When a neutral O vacancy in CaP2O6 (P21/c) (O-rich) is calculated with r²SCAN, the ΔE<sub>f</sub> is 3.95 eV.